| compound | case | functional | remark | result | observed |
|---|---|---|---|---|---|
| Sr0.5Pb0.5Hf0.25Ge0.75O3/YAl0.75In0.25O3 grown on Sr0.5Pb0.5Hf0.25Ge0.75O3(001) | - | a dielectric-dependent hybrid+SOC | - | valence band step from YAl0.75In0.25O3 to Sr0.5Pb0.5Hf0.25Ge0.75O3 0.868 eV; theoretical band gap of Sr0.5Pb0.5Hf0.25Ge0.75O3 3.590 eV; theoretical band gap of YAl0.75In0.25O3 6.940 eV | - |
| In0.5625Ga0.4375P0.5Sb0.5/GaPSb (Sb fraction 0.875) grown on InAs(001) | - | HSE06+SOC | - | conduction band step from In0.5625Ga0.4375P0.5Sb0.5 to GaP0.125Sb0.875 0.181 eV; valence band step from GaP0.125Sb0.875 to In0.5625Ga0.4375P0.5Sb0.5 -0.312 eV; theoretical band gap of In0.5625Ga0.4375P0.5Sb0.5 0.674 eV; theoretical band gap of GaP0.125Sb0.875 0.543 eV | - |
| a-Ta0.7Y0.3O1.6N0.4 on a GaN substrate | - | r2SCAN with hybrid band edges | a learned potential made the glass; this method failed a lab check: barrier for electrons | conduction band step from GaN to Ta0.7Y0.3O1.6N0.4 0.981 eV | - |
| Hf5Si3 on Si(001), with segregated H | - | r2SCAN with HSE06 band edges | this method failed its lab check | n-type barrier height 0.28 eV; p-type barrier height 0.84 eV | - |
| PdSi on Ga2AsSb(001) | - | r²SCAN | - | γ_int 0.58 J/m^2 | - |
| Zn on Si(111) | - | r2SCAN with HSE06 band edges | - | n-type barrier height 0.74 eV; p-type barrier height 0.38 eV | Zn on Si: Schottky barrier for electrons 0.75 eV ((111) face, n-type, polycrystalline contact, C-V), Schottky barrier for holes 0.5 eV (p-type) |
| Sn(100) on ZrN(110) (rock salt structure) | - | r2SCAN+rVV10 | - | interfacial work of separation 2.06 J/m^2; work of adhesion (capped at twice the metal surface energy) 1.19 J/m^2; wetting angle 0 °; interlayer distance at the interface 2.42 angstrom | - |
| a-Al2O3–crystalline Ir3Ni interface | - | r2SCAN with HSE06 band edges | a learned potential made the glass; doubtful | p-type barrier height 3.357 eV | - |
| Ir (111) bonded to S-terminated Ti2SC (0001) (211 MAX structure) | - | r2SCAN+rVV10 | this method failed its lab check | interfacial work of separation 1.90 J/m^2; work of adhesion (capped at twice the metal surface energy) 1.90 J/m^2; wetting angle 110 ° | - |
| a-Nb0.8Ga0.2O2.3 on a Si substrate | - | dielectric-dependent PBE0 | a learned potential made the glass; this method failed its lab check | theoretical band gap of the dielectric 5.597 eV | - |
| C in place of Si at the interface of CoSi2(111) on Si(111), type B | 1.95×10¹⁴ per cm² | HSE | another sort of site lies lower; a nearly equal site gives another shift; a lone dopant may differ; an idealized interface; the same calculation in r2SCAN failed its lab check | Schottky barrier height for electrons, φ_Bn 0.63 eV; hole Schottky barrier height 0.53 eV | - |
| SiGe (Ge fraction 0.34375)/SiGe (Ge fraction 0.03125) grown on Si(001) | - | HSE06+SOC | - | conduction band step from Si0.65625Ge0.34375 to Si0.96875Ge0.03125 -0.103 eV; valence band step from Si0.96875Ge0.03125 to Si0.65625Ge0.34375 0.325 eV; theoretical band gap of Si0.65625Ge0.34375 0.875 eV; theoretical band gap of Si0.96875Ge0.03125 1.097 eV | - |
| Nb (110) bonded to MgF2 (101) (rutile structure) | - | r2SCAN+rVV10 | this method failed a lab check: a work of adhesion's change between two substrates | interfacial work of separation 0.85 J/m^2; work of adhesion (capped at twice the metal surface energy) 0.85 J/m^2; wetting angle 131 ° | - |
| Te replacing Si at the interface between Si(001) and SiO2, dimer interface model | 1.69×10¹⁴ per cm² | r²SCAN | another sort of site lies lower; energies inside the oxide are probably several eV too high; a lone dopant may differ; an idealized interface; this method failed its lab check | relative energy E_rel on an interior Si lattice site (main interface site taken as zero) 0.42 eV; relative energy ΔE (Si site, Si atomic layer 6, main interface site = 0) 0.41 eV; E(Si site, 3rd atomic layer of Si) − E(main interface site) 0.00 eV; dopant energy on the Si lattice site in the second Si atomic layer from the interface, relative to the primary interface site 0.76 eV; interfacial substitutional (Si site) energy offset from the main interface site 0.22 eV; energy difference ΔE for Si-site substitution in the first Si atomic layer, measured from the main interface site 0.13 eV | - |
| P-62m Pd2Ge(10-11) on Fm-3m NaI(110) | - | r2SCAN+rVV10 | - | closest atomic contact across the interface 2.69 angstrom; interface dipole barrier 0.82 eV | - |
| Pnma Ru2Si(010) on I4/mmm Ba4As2O(001) | - | r2SCAN+rVV10 | this method failed a lab check: work of separation | interfacial work of separation 1.19 J/m^2 | - |
| a-SiO2–PtTa interface | - | r2SCAN with HSE06 band edges | a learned potential made the glass; doubtful | p-type barrier height 4.941 eV | - |
| orthorhombic PdF4 (110) covered by rhombohedral YOF (0001) | - | r2SCAN+rVV10 with HSE06 band edges | - | valence band step from PdF4 to YOF 1.34 eV; conduction band step from PdF4 to YOF 5.04 eV | - |
| Ag (001) bonded to HfGeO4 (001) (scheelite structure) | - | r2SCAN+rVV10 with HSE06 band edges | - | n-type barrier height 1.40 eV | - |
| Ti3Pt5 on top of Ge (001) | - | r²SCAN | - | γ_int 0.83 J/m^2 | - |
| hexagonal Sr (0001)/rhombohedral Ba3As2O8 (0001) | - | r2SCAN+rVV10 | - | closest atomic contact across the interface 2.50 angstrom; interface dipole barrier 2.57 eV | - |
| ScSi on top of CdS (000-1) | - | r²SCAN | - | γ_int -1.27 J/m^2 | - |
| a-ZrO2–largely disordered Sr interface, interfacial oxygen 4.5 nm⁻² | - | r²SCAN | a learned potential made the glass; this method failed its lab check | effective metal work function 3.456 eV | - |
| NaNbO3/PbGeO3 grown on PbGeO3(001) | - | a dielectric-dependent hybrid+SOC | - | valence band step from PbGeO3 to NaNbO3 -1.003 eV; theoretical band gap of NaNbO3 3.539 eV; theoretical band gap of PbGeO3 0.824 eV | - |
| tetragonal LiOH (001)/cubic Ge (100) | - | r2SCAN+rVV10 | - | interfacial work of separation 0.20 J/m^2; closest atomic contact across the interface 2.59 angstrom; interface dipole barrier -0.61 eV | - |
| rhombohedral Bi2GeTe4 (0001)/hexagonal AlN (11-20) | - | r2SCAN+rVV10 | - | interfacial work of separation 0.45 J/m^2; closest atomic contact across the interface 2.88 angstrom; interface dipole barrier -0.43 eV | - |
| PbHfO3/La0.5Bi0.5Al0.25Lu0.75O3 on PbHfO3(001) | - | a dielectric-dependent hybrid+SOC | this method failed a lab check: barrier for electrons | conduction band step from PbHfO3 to La0.5Bi0.5Al0.25Lu0.75O3 0.645 eV | - |
| Zr3Si on amorphous Al2O3 | - | r²SCAN | a learned potential made the glass; this method failed a lab check: effective work function on HfO₂ | effective metal work function 3.605 eV | - |
| F-43m InAs(110) on I4/mmm Ba2ZnN2(110) | - | r2SCAN+rVV10 with HSE06 band edges | - | valence band step from Ba2ZnN2 to InAs 0.04 eV; conduction band step from Ba2ZnN2 to InAs -0.85 eV | - |
| cubic ZnS (110) covered by cubic GaSb (110) | - | r2SCAN+rVV10 with HSE06 band edges | - | valence band step from ZnS to GaSb 1.82 eV; conduction band step from ZnS to GaSb -0.96 eV | - |
| trigonal La2O2Se (01-11) contacted by hexagonal YSi2 (10-10) | - | r2SCAN+rVV10 with HSE06 band edges | this method failed a lab check: a barrier's change between two metals on one substrate | n-type barrier height 1.16 eV; p-type barrier height 2.10 eV | - |
| a-HfSiO4–crystalline VWN2 interface, interfacial oxygen 4.5 nm⁻² | - | r²SCAN | a learned potential made the glass; this method failed its lab check | effective metal work function 5.160 eV | - |